Simulation summary

According to DD-r²SCANH+SOC, trigonal ZrLiRbF<sub>6</sub> (space group P312, no. 149) has a theoretical direct gap E<sub>g</sub>,dir of 13.48 eV.
At the HSE level, rhombohedral BeCd<sub>3</sub>SeTe<sub>3</sub> (space group R3m, no. 160) shows a theoretical direct gap E<sub>g</sub>,dir of 1.340 eV.